Computed values

rhombohedral MoO3 in No. 148 | r2SCAN meta-GGA | E_f -2.00 eV atom⁻¹; vs expt.: MoO3 (orthorhombic MoO3 type, Pnma): formation enthalpy -180.3 kcal/mol (298 K)
KSrY(BO3)2 in R3m | HSE06 hybrid DFT | E_f -2.90 eV atom⁻¹
orthorhombic WTi2B5 in No. 63 | r2SCAN meta-GGA | E_f -0.93 eV atom⁻¹
Fr2PbO2 in P-1 | r2SCAN meta-GGA | E_f -1.31 eV atom⁻¹
MoRe2PtC2 in P-6m2 | r2SCAN meta-GGA | E_f -0.04 eV atom⁻¹
orthorhombic Zr3Sc5 in No. 38 | r2SCAN meta-GGA | E_f 0.02 eV atom⁻¹
SrBiAlTiO6 in R3 | r2SCAN meta-GGA | E_f -2.84 eV atom⁻¹
triclinic Al3Mg5CaK3P8 in No. 1 | r2SCAN meta-GGA | E_f -0.88 eV atom⁻¹
TmCu3I3Cl3 in P31m | r2SCAN meta-GGA | E_f -1.09 eV atom⁻¹
cubic CeN in No. 225, non-spin-polarized | r2SCAN meta-GGA | E_f -1.68 eV atom⁻¹; vs expt.: CeN (Fm-3m): formation enthalpy -78.2 kcal/mol (298 K)
rhombohedral SnGeAs in No. 166 | r2SCAN+rVV10 | E_f -0.02 eV atom⁻¹
triclinic Ca7Y8Mn8GeNb8O48 in No. 1 | r2SCAN meta-GGA | E_f -3.05 eV atom⁻¹
monoclinic VAcO3 in No. 15 | HSE06 hybrid DFT | E_f -3.24 eV atom⁻¹
monoclinic TaNaTe2 in No. 11 | r2SCAN+rVV10 | E_f -0.63 eV atom⁻¹
monoclinic W8Ca7RaO32 in No. 5 | r2SCANh | E_f -2.83 eV atom⁻¹
trigonal Ir7Li6Te14 in No. 164 | r2SCAN+D4 | E_f -0.57 eV atom⁻¹
trigonal SnPbGa3Hf10C6 in No. 156 | GGA-PBEsol | E_f -0.80 eV atom⁻¹
Sr4Ti4Ge5O22 in P21/c | HSE06 hybrid DFT | E_f -2.60 eV atom⁻¹
triclinic LiHCO3 in No. 2 | r2SCAN+rVV10 | E_f -1.65 eV atom⁻¹
cubic Co3NiO4 in No. 221 | r2SCAN+U | E_f -1.23 eV atom⁻¹
rhombohedral V2Al3AgO10 in No. 166 | r2SCAN+rVV10 | E_f -2.62 eV atom⁻¹
monoclinic Ga18In16MnSiAs36 in No. 6 | r2SCAN+rVV10 | E_f -0.36 eV atom⁻¹
EuPt4Ge12 in Im-3 | r2SCAN meta-GGA | E_f -0.37 eV atom⁻¹
Bi2PtO4 in P4/ncc | r2SCAN meta-GGA | E_f -1.05 eV atom⁻¹